| formula | functional | remark | energy of formation [eV/atom] |
|---|---|---|---|
| 2H-AuAlO2 | AM05 | doubtful: it includes the strain energy of another functional's geometry | -1.84 |